Computed values

La2Pd6Sn (P-3), neutral La self-interstitial, 27-atom supercell, referenced to the pure elements
functional: DFT-r2SCAN
ΔE_f: 2.4 eV

NbPtPd4 (Cmmm), neutral Pt vacancy, 36-atom cell, from the pure elements
functional: r2SCAN+D3(BJ)-ATM
remark: doubtful: it includes the strain energy of another functional's geometry
ΔE_f: 2.0 eV

ScTiPd2 (P4/mmm), neutral Ti-on-Sc antisite, 32-atom supercell, referenced to the pure elements
functional: r2SCAN+rVV10+SOC
remark: doubtful: it includes the strain energy of another functional's geometry
ΔE_f: 1.0 eV

CsRhSe2 (R3m), neutral Cu at an interstitial site, 28-atom supercell, referenced to the pure elements
functional: MACE-MPA-0 (machine-learned potential)
ΔE_f: 1.1 eV

BaGeP2 (I-42d), neutral vacant P site, 32-atom supercell, referenced to the pure elements
functional: DFT (LDA)
remark: doubtful: it includes the strain energy of another functional's geometry
ΔE_f: 1.3 eV

Ca2Pd9Sb4 (P-3m1), neutral vacant Pd site (next to 3 Ca, 5 Pd and 3 Sb), 45-atom supercell, referenced to the pure elements
functional: r2SCAN+SOC
remark: doubtful: it includes the strain energy of another functional's geometry
ΔE_f: -0.1 eV

Ti2Pt9Ge (P4/mmm), neutral vacant Ti site, 24-atom supercell, referenced to the pure elements
functional: DFT-PBEsol
ΔE_f: 3.7 eV

SnSiGe2 (P1), neutral vacant Ge site (site 3 of 8), 32-atom supercell, referenced to the pure elements
functional: DFT-PBEsol
remark: doubtful
ΔE_f: 1.7 eV

MnPbTeO6 (P312), neutral F interstitial, 27-atom cell, from the pure elements
functional: DFT-HSE06
remark: not the ground state; doubtful: it includes the strain energy of another functional's geometry
ΔE_f: 1.1 eV

SrPdP (P-6m2), neutral vacant Sr site, 24-atom supercell, referenced to the pure elements
functional: SCAN+rVV10
remark: doubtful: it includes the strain energy of another functional's geometry
ΔE_f: 4.5 eV

Y8PtGe3Te4 (R-3m), neutral vacant Ge site, 32-atom supercell, referenced to the pure elements
functional: BEEF-vdW
remark: doubtful: it includes the strain energy of another functional's geometry
ΔE_f: 2.6 eV

CaPt4Au8 (C2/m), neutral Au-on-Pt antisite, 26-atom supercell, referenced to the pure elements
functional: PET-OMAD-S (machine-learned potential)
ΔE_f: 0.1 eV

Ga3P2As (C2/m), neutral vacant P site (next to 1 As and 3 Ga), 36-atom supercell, referenced to the pure elements
functional: DFT-PBEsol
ΔE_f: 2.2 eV

TaNb7 (I4/mmm), neutral Nb vacancy (site 3 of 3), 32-atom cell, Ta-rich
functional: DFT-PBEsol
ΔE_f: 3.0 eV

PtPdS4 (P21/c), neutral Pt-on-Pd antisite, 24-atom cell, from the pure elements
functional: DFT-HSE06
remark: doubtful: it includes the strain energy of another functional's geometry
ΔE_f: -0.1 eV

Bi2Sb2STe5 (Cm), neutral Sb-on-Te antisite (site 5 of 5), 30-atom supercell, referenced to the pure elements
functional: HSE06+D3(BJ)
remark: doubtful: it includes the strain energy of another functional's geometry
ΔE_f: 0.9 eV

La2Pt4GaAl3 (P-4m2), neutral H at an interstitial site, 40-atom supercell, referenced to the pure elements
functional: DFT-r2SCAN
ΔE_f: 0.0 eV

RaCdSbF (P4/nmm), neutral vacant Sb site, 32-atom supercell, referenced to the pure elements
functional: r2SCAN+rVV10
remark: doubtful
ΔE_f: 1.9 eV

WTi7Si5Ge3 (Pm), neutral vacant Ge site (next to 2 Ge, 2 Si, 7 Ti and 1 W), 32-atom supercell, referenced to the pure elements
functional: DFT-PBEsol
ΔE_f: 2.0 eV

In3Ga4AsSb6 (Cm), neutral vacant Ga site (site 3 of 4), 42-atom supercell, referenced to the pure elements
functional: DFT-PBEsol
remark: doubtful
ΔE_f: 2.0 eV

NbPdGe (P-62m), neutral Pd-on-Ge antisite (next to 3 Nb and 6 Pd), 27-atom supercell, referenced to the pure elements
functional: DFT-PBEsol
ΔE_f: 1.2 eV

Ba2ZrSnO6 (P4/mmm), neutral O vacancy (next to 2 Zr), 30-atom cell, from the pure elements
functional: r2SCAN+D3(BJ)-ATM
remark: doubtful: it includes the strain energy of another functional's geometry
ΔE_f: 7.1 eV

RaPdO3 (P6_3mc), neutral vacant Pd site, 30-atom supercell, referenced to the pure elements
functional: DFT-r2SCAN
ΔE_f: 5.3 eV

HfSnPtS6 (P3m1), neutral vacant S site (site 1 of 6), 36-atom supercell, referenced to the pure elements
functional: DFT-r2SCAN
remark: doubtful: it includes the strain energy of another functional's geometry
ΔE_f: 2.2 eV

NaYP2S6 (P-1), neutral vacant S site (site 3 of 6), 40-atom supercell, referenced to the pure elements
functional: DFT (LDA)
remark: doubtful: it includes the strain energy of another functional's geometry
ΔE_f: 1.7 eV

Zr6NbC7 (R-3m), neutral vacant Zr site (site 1 of 3), 42-atom supercell, referenced to the pure elements
functional: DFT-HSE06
remark: doubtful: it includes the strain energy of another functional's geometry
ΔE_f: 10.4 eV

Sc2Co6B (Fm-3m), neutral Co-on-Sc antisite, 36-atom supercell, referenced to the pure elements
functional: DFT-HSE06
remark: doubtful: it includes the strain energy of another functional's geometry
ΔE_f: -10.4 eV

In2AlAsSb2 (Pm), neutral Al-on-As antisite (next to 2 Al and 2 In), 24-atom supercell, referenced to the pure elements
functional: BEEF-vdW
remark: doubtful: it includes the strain energy of another functional's geometry
ΔE_f: 2.0 eV

H4CoO2Br2 (C2/m), neutral vacant H site, 27-atom supercell, referenced to the pure elements
functional: DFT-PBEsol
ΔE_f: 1.7 eV

RuIr7 (Fm-3m), neutral vacant Ru site, iridium-rich, 32 atoms/cell
functional: DFT-HSE06
remark: doubtful: it includes the strain energy of another functional's geometry
ΔE_f: 1.6 eV

NbWMo2 (P4/mmm), neutral vacant W site, 32-atom supercell, referenced to the pure elements
functional: DFT-r2SCAN
ΔE_f: 4.6 eV

Ni7Ag2 (P-31m), neutral Ni-on-Ag antisite, nickel-rich, 27 atoms/cell
functional: DFT-PBEsol
ΔE_f: 0.4 eV